Calculated properties

uncovered GaSb(110) substrate, recoil ejection of Sb from the surface, one trajectory with 7.927 eV imparted along the outward normal to the topmost atom, Sb, held to the surface by 3 Sb-Ga bonds, 1.58 nm² surface cell at 0 K by r2SCAN molecular dynamics → attractive force drawing Sb back to the surface after 159.54 fs 0.82 eV/Å, attractive force drawing Sb back to the surface after 207.54 fs 0.28 eV/Å